DFT results

Cd₂AlIn₃O₈ (R3̄m, No. 166) by SCAN+rVV10 => energy of mixing from CdIn2O4 and CdAl2O4 in the Fd-3m structure 29.23 meV/atom